Simulation summary

## Na₂Tl₃Br₅, (100) thin film, thickness: approx. 13 Å, indexing: ordered cell
HSE12+SOC results
calculated lowest direct band-gap energy E_dir: 3.609 eV

## ZrIrIn₅ (P4/mmm), neutral vacancy on the In sublattice (11-fold site), supercell size: 28 atoms, reference: pure elements
r2SCAN+SOC results
remark: doubtful: it includes the strain energy of another functional's geometry
E_f: 0.72 eV

## In₂Al₃PAs₄ (Cm), (010) surface plane, 6.1 Å thick film
HSE06 hybrid DFT results
E_surf: 0.76 J/m^2

## Sr₂Ti₂O₅ (P4/mmm), neutral vacancy on the Sr sublattice (8-fold site), 36 atoms per supercell
r2SCAN+SOC results
DOS near E_F (about ±0.4 eV): 0.355 states/eV per atom

## HfTa₂WC₄ (R3m), Ta-site Zr (site 3 of 4), 25% Zr-doped
DFT (PBEsol) results
DOS near E_F (about ±0.4 eV): 0.300 states/eV per atom

## La2CrGa6 (Fm-3m)
DFT (PBEsol) results
remark: not the ground state
K_0: 78 GPa

## GeO₂ (germanium dioxide), (001) thin film, approximately 10 Å thick
DFT (PBEsol) results
conduction band minimum below the vacuum level: 5.79 eV

## InAlGa₂P₂Sb₂ (P1)
HSE06 hybrid DFT results
remark: doubtful: it includes the strain energy of another functional's geometry
formation energy per atom: -0.34 eV atom⁻¹